Computed values

Sr2CaIn3Bi6 (space group C2/m), +1.5% shear strain between [001] and [010]
functional: DFT-PBEsol
lowest optical phonon at the zone centre (negative if imaginary): 28.90 cm⁻¹

V₄Mo₃W (space group No. 69)
functional: DFT-HSE06
calculated band gap: 0.00 eV

In₂GaSb₃ (space group No. 119)
functional: DFT-PBEsol
volume: 32.5 Å³ per atom

TiIrAgCu (space group No. 216)
functional: DFT-r2SCAN
formation energy: -0.19 eV per atom

Pb₃Sn₂SeTe₄ (space group No. 107), -1.2% strain applied along the [100] axis
functional: DFT (LDA)
calculated band gap: 0.00 eV

2H-silver, (11-20)-plane biaxial strain: -1%
functional: DFT-r2SCAN
density: 10.42 g/cm³
mean distance to the nearest neighbour: 2.874 Å
shortest distance from Ag to its first shell of neighbours: 2.874 Å
longest distance from Ag to its first shell of neighbours: 2.926 Å
strain normal to the (11-20) plane: 1.366 %
measured: unstrained Ag (Fm-3m): density 10.49 g/cm³ (at STP)

Ru₂PtIn (space group No. 139)
functional: DFT-PBEsol
remark: doubtful
Drude plasma energy (along c): 4.263 eV

HgZn₂SeTe₂ (space group No. 44), +1% strain applied along the [010] axis
functional: DFT-r2SCAN
energy relative to the unstrained cell: 0.518 meV/atom
uniaxial stress, positive in tension: 0.576 GPa

PtFe₂Pd (space group No. 123)
functional: DFT-HSE06
largest spin moment on one atom: 3.489 μB

magnesium cyanamide (space group No. 166), +0.5% strain applied along the [0001] axis
functional: DFT (LDA)
volume: 10.4 Å³ per atom

Sn₄GeTe₅ (space group No. 79), applied [100]–[001] shear of +2.25%
functional: PET-OMat-S (machine-learned potential)
energy relative to the unstrained cell: -1.358 meV/atom
shear stress: -0.023 GPa

Ta₂NbC₂N (space group No. 8)
functional: r2SCAN+rVV10
remark: doubtful: it includes the strain energy of another functional's geometry
energy of mixing from Ta2NbN3 and Ta2NbC3 in the Amm2 structure: -18.27 meV/atom

BeZnTe₂ (space group No. 122)
functional: DSH
calculated band gap: 2.99 eV

SrRuTeO6 (space group P312), -0.8% uniaxial strain along [0001]
functional: DFT-r2SCAN
remark: without LO-TO splitting
highest zone-center phonon: 674 cm⁻¹

IrSiTe (space group No. 14)
functional: DFT-PBEsol
hole mass (harmonic mean over directions): 0.343 m_e
shear modulus (Hill average): 89.56 GPa
Young's modulus (Hill average): 223.8 GPa
Poisson's ratio (Hill average): 0.249
longitudinal speed of sound in a polycrystal: 5.155 km/s

LaNi2PC (space group Cmcm)
functional: DFT-PBEsol
remark: without LO-TO splitting
highest zone-center phonon: 678 cm⁻¹

Ti8CN (space group Fm-3m)
functional: HISS
volume: 14.5 Å³ per atom

HfIrCu (space group No. 63), (010)-plane biaxial strain: -2.25%
functional: DFT-PBEsol
volume: 15.5 Å³ per atom

CsH₂N (space group No. 1)
functional: DFT-PBEsol
calculated smallest direct gap: 1.997 eV

Ga₅AlPN₅ (space group No. 156)
functional: PET-OMat-S (machine-learned potential)
bulk modulus: 141 GPa

Fe6Al3VSi2 (space group Cmmm)
functional: DFT-PBEsol
longitudinal speed of sound in a polycrystal: 7.918 km/s
transverse speed of sound in a polycrystal: 4.586 km/s
elastic Debye temperature: 683.0 K

BaSr₂Zr₃O₉ (space group No. 123)
functional: PBE0-1/3
calculated band gap: 6.32 eV

Ca₂Au₂SeTeF₂ (space group No. 99)
functional: vdW-DF3-opt2
volume: 19.2 Å³ per atom

Hf₂NiIr (space group No. 225)
functional: PBEsol+DMFT
largest lasting moment of a d shell in the paramagnet: 0.092 μB
largest instantaneous moment of a d shell: 1.016 μB
mass enhancement of the quasiparticles: 1.106